First-principles data

Within r2SCAN, Ti2TaMo2 [R-3m, No. 166] (species: F2, start: crystal) is found to have an energy released on F2 uptake of 9.89 eV per molecule and a first-step F2 uptake by mass of 7.1 %.